Compound  Space group  System  Method  V/N [Å3/atom]
AcZn2PAs3N  Cm, #8  -  PET-OMat-S (machine-learned potential)  21.6
Y3SbTe2  Immm, #71  -  MACE-MPA-0 (machine-learned potential)  29.7
CuPt3Cd8  Pm-3m, #221  -  DFT-PBEsol  20.7
LiIrS2  R-3m, #166  -  hybrid DFT (HSE06)  16.0
TiTaMoIr  F-43m, #216  -  DFT (r2SCAN)  15.7
Pb6SSe3Te2  Pmm2, #25  -  DFT (LDA)  28.3
ordered RbLiMg0.5Zn0.5Se2  C222, #21  -  DFT (r2SCAN)  25.3
YAgO2  P63/mmc  at 12 GPa  DFT (r2SCAN)  15.1